Calculated properties

Formula  System  Method  O-C bond length in the transition state (breaking bond) [Å]  Imaginary frequency of the transition state (magnitude, rigid slab) [1/cm]  Bader charge on the adsorbate in the transition state (net) [e]  ΔE_ZPE‡ for the forward reaction [eV]
O transfer from adsorbed cyclo[CH(O)CHCH2CH2CHCH] to the Ir(100) surface to form adsorbed chd  chd: 1,3-cyclohexadiene  rev-vdW-DF2  2.01  357  -0.68  -0.13